| Crystal | System | Functional | Remark | Shortest Rh-O distance across the interface [Å] | Shortest Rh-Si distance across the interface [Å] |
|---|---|---|---|---|---|
| coincidence interface of Rh(111) with O-terminated α-quartz SiO2(0001) | matched at 13:4 surface cells, rotated by 13.9°, SiO2 strained by -1.5% and -1.5% | r2SCAN | an idealized interface; the clean interface may be only metastable | 1.97 | 2.73 |